diamond (carbon), B_i center, ground-state configuration in each charge state by hybrid DFT (HSE06) -> ΔV_rel (q = +1, E_F = E_V) 10.8 Å³, relaxation volume in charge state +1 with the Fermi level at the conduction band minimum 11.7 Å³, (dE_f/dε_∥)_min over orientations, (001) biaxial strain, tension positive, q = +1, E_F = E_VBM -676 meV/%, (dE_f/dε_∥)_max over orientations, (001) biaxial strain, tension positive, q = +1, E_F = E_VBM -326 meV/%, dE_f/dε for uniaxial stress ∥ [110] (ε > 0 in tension, q = +1, E_F = E_VBM, min. over orientations) -334 meV/%, max. dE_f/dε over orientations (uniaxial stress ∥ [110], tensile ε > 0, q = +1, E_F = E_VBM) -109 meV/%
bare Cu(111) slab, benzaldehyde adsorbed, supercell area 0.88 nm², p_gas = 10 Pa by transition-state theory on r²SCAN+rVV10 -> log10 of the equilibrium fractional coverage by the intact molecule at 250 °C, ignoring reactions -3.2
Si adatom on the Si-terminated (021) surface of C49 TiSi2, lowest-energy displacement pattern found for the top atoms in the termination's own unit cell by RPBE (remark: the same calculation in r2SCAN missed its lab check on pure metals' adatoms; a lower path may exist; uses lower magnetic states in which it wasn't relaxed) -> migration energy barrier transverse to [100] 0.98 eV, diffusion activation energy Q = E_f + E_m across [100], stoichiometric crystal at 300 °C 1.33 eV
the fcc Ir(111) / C11b WSi2(110) junction, listed from the bottom up, matched at 3:1 surface cells, strained by up to 2.3%, close-packed rows parallel by PBEsol with spin–orbit coupling + Landauer transport (remark: the same calculation in r2SCAN missed its lab check on sharp joins of pure metals; an idealized interface; sensitive to the cell, as the crystal has few channels) -> area-specific resistance 10.6 fΩ m², average electron reflection coefficient, incident from the bottom Ir 96.3 %, averaged electron reflection probability from the overlying WSi2 side 50.0 %, area-normalised Landauer conductance, G/A 0.06902 ×10¹⁵ S/m²
Si in Fd-3m, interstitial Ag at the 30° Shockley partial, Burgers vector 1/6⟨112⟩, line along ⟨110⟩, glide plane (111), core structure: glide set, with its core atoms paired along the line, one defect per 15.4 Å of line by DFT (r2SCAN) (remark: not checked against measurements) -> (+1/0) transition level above the bulk valence band maximum for the defect at the dislocation core 0.61 eV
isolated slab with 5 metal-atom layers built from bulk P42/nmc Hf0.5Zr0.5O2 in the (101) orientation, Miller indices referred to a 3.6 × 3.6 × 5.2 Å cell, alternating Hf and Zr planes, 1×2 supercell, clean surfaces by r²SCAN+rVV10 (remark: not checked against measurements) -> cation Bader charge averaged over cation layer 1 (layer 1 at the face with the higher vacuum level) 2.66 e, cation Bader charge averaged over cation layer 2 (layer 1 at the face with the higher vacuum level) 2.68 e, cation Bader charge averaged over cation layer 3 (layer 1 at the face with the higher vacuum level) 2.68 e, cation Bader charge averaged over cation layer 4 (layer 1 at the face with the higher vacuum level) 2.68 e, cation Bader charge averaged over cation layer 5 (layer 1 at the face with the higher vacuum level) 2.65 e
elementary step Zn(C2H5)Cl* + * → Zn(C2H5)* + Cl* on Ru(0001) by r²SCAN+rVV10//rev-vdW-DF2 (remark: the same calculation in rev-vdW-DF2 missed its lab check; no saddle, as the path falls straight to the products; a reactant or product has no intact minimum) -> apparent barrier along the proposed path, referenced to the gas-phase reactant -1.76 eV
monoclinic zirconium dioxide, Ca_Zr center, spin-polarized, total moment 0 μB at charge state 0 and 1 μB at charge state -1 by HISS (remark: one charge is never the lowest (negative U)) -> mass-weighted displacement ΔQ between charge states 0 and -1 6.41 amu^½ Å, maximum atomic displacement between charge states 0 and -1 1.22 Å